Crystal, Case, Functional, Nearest surface Rh distance from adsorbate Al [angstrom], Minimum Al-Al bond length between adsorbate and surface [angstrom], Nearest surface Rh distance from adsorbate Cl [angstrom], Longest Al-Cl bond length in the adsorbate [angstrom]
AlCl₃ on Al/Rh-terminated RhAl(110) with 3.0 preadsorbed CH₂CHCH₂ per nm², surface cell area 1.01 nm², rev-vdW-DF2, 2.47, 3.15, 2.62, 2.28